According to r2SCAN, Nb-site W (next to 4 C and 2 N) in Ti3NbC2N2 [No. 6] (1 in 4) has a density of states N(E) averaged over approximately E_F ± 0.4 eV of 0.346 states/eV per atom.